Computed values

1. thoreaulite (Ta2SnO6), hole transport: r²SCAN + spin-orbit coupling absolute Seebeck coefficient S(T = 300 K) at doping level N = 1e+18 cm⁻³ 572 uV/K, absolute Seebeck coefficient S(T = 300 K) at doping level N = 1e+19 cm⁻³ 374 uV/K, absolute Seebeck coefficient S(T = 300 K) at doping level N = 1e+20 cm⁻³ 182 uV/K, absolute Seebeck coefficient S(T = 300 K) at doping level N = 1e+21 cm⁻³ 43 uV/K
2. K3AuO (Pm-3m), holes: r²SCAN + spin-orbit coupling (remark: The undoped crystal's own electrons and holes change the coefficient by 10 μV/K or more up to 10¹⁹ per cm³ at 600 K and up to 10²⁰ at 900 K, and the second set's often at heavier doping and lower temperature too. Those values, of which some even have their sign reversed, hang on the gap, and on giving electrons and holes the same relaxation time. r2SCAN usually makes a gap too narrow. HSE06 gives these bands a gap of 1.39 eV) absolute Seebeck coefficient S(T = 300 K) at doping level N = 1e+18 cm⁻³ 795 uV/K, absolute Seebeck coefficient S(T = 300 K) at doping level N = 1e+19 cm⁻³ 597 uV/K, absolute Seebeck coefficient S(T = 300 K) at doping level N = 1e+20 cm⁻³ 400 uV/K, absolute Seebeck coefficient S(T = 300 K) at doping level N = 1e+21 cm⁻³ 210 uV/K
3. Pd4TiZrHfAs4 (Pm, No. 6), electrons as charge carriers: r²SCAN + spin-orbit coupling (remark: The undoped crystal's own electrons and holes change the coefficient by 10 μV/K or more up to 10²⁰ per cm³ at 300 K, up to 10²¹ at 600 K and up to 10²¹ at 900 K, and the second set's often at heavier doping and lower temperature too. Those values, of which some even have their sign reversed, hang on the overlap, and on giving electrons and holes the same relaxation time. r2SCAN can close a real gap. HSE06 gives these bands no gap) absolute Seebeck coefficient S(T = 300 K) at doping level N = 1e+18 cm⁻³ 5 uV/K, absolute Seebeck coefficient S(T = 300 K) at doping level N = 1e+19 cm⁻³ 4 uV/K, absolute Seebeck coefficient S(T = 300 K) at doping level N = 1e+20 cm⁻³ -5 uV/K, absolute Seebeck coefficient S(T = 300 K) at doping level N = 1e+21 cm⁻³ -41 uV/K
4. ilmenite NaSbO3 (R-3), electrons: HSE06 + spin-orbit coupling absolute Seebeck coefficient S(T = 300 K) at doping level N = 1e+18 cm⁻³ -379 uV/K, absolute Seebeck coefficient S(T = 300 K) at doping level N = 1e+19 cm⁻³ -191 uV/K, absolute Seebeck coefficient S(T = 300 K) at doping level N = 1e+20 cm⁻³ -58 uV/K
5. Cs2SiAs2 (Ibam, No. 72), hole transport: r²SCAN + spin-orbit coupling absolute Seebeck coefficient S(T = 300 K) at doping level N = 1e+18 cm⁻³ 482 uV/K, absolute Seebeck coefficient S(T = 300 K) at doping level N = 1e+19 cm⁻³ 287 uV/K, absolute Seebeck coefficient S(T = 300 K) at doping level N = 1e+20 cm⁻³ 120 uV/K, absolute Seebeck coefficient S(T = 300 K) at doping level N = 1e+21 cm⁻³ 43 uV/K
6. Sn2Ni2NbSc (R3m, No. 160), hole transport: HSE06 + spin-orbit coupling absolute Seebeck coefficient S(T = 300 K) at doping level N = 1e+18 cm⁻³ 602 uV/K, absolute Seebeck coefficient S(T = 300 K) at doping level N = 1e+19 cm⁻³ 404 uV/K, absolute Seebeck coefficient S(T = 300 K) at doping level N = 1e+20 cm⁻³ 214 uV/K, absolute Seebeck coefficient S(T = 300 K) at doping level N = 1e+21 cm⁻³ 69 uV/K
7. FeMg2BaH8 (P-3m1, No. 164), hole transport: HSE06 + spin-orbit coupling (remark: The holes are so heavy that they may hop rather than move in bands, which the calculation assumes) absolute Seebeck coefficient S(T = 300 K) at doping level N = 1e+18 cm⁻³ 796 uV/K, absolute Seebeck coefficient S(T = 300 K) at doping level N = 1e+19 cm⁻³ 598 uV/K, absolute Seebeck coefficient S(T = 300 K) at doping level N = 1e+20 cm⁻³ 400 uV/K, absolute Seebeck coefficient S(T = 300 K) at doping level N = 1e+21 cm⁻³ 203 uV/K
8. SiTe2 (I-42d, No. 122), hole transport: r²SCAN + spin-orbit coupling (remark: The undoped crystal's own electrons and holes change the coefficient by 10 μV/K or more up to 10¹⁸ per cm³ at 900 K, and the second set's often at heavier doping and lower temperature too. Those values hang on the gap, and on giving electrons and holes the same relaxation time. r2SCAN usually makes a gap too narrow. HSE06 gives these bands a gap of 1.35 eV) absolute Seebeck coefficient S(T = 300 K) at doping level N = 1e+18 cm⁻³ 410 uV/K, absolute Seebeck coefficient S(T = 300 K) at doping level N = 1e+19 cm⁻³ 220 uV/K, absolute Seebeck coefficient S(T = 300 K) at doping level N = 1e+20 cm⁻³ 87 uV/K, absolute Seebeck coefficient S(T = 300 K) at doping level N = 1e+21 cm⁻³ 59 uV/K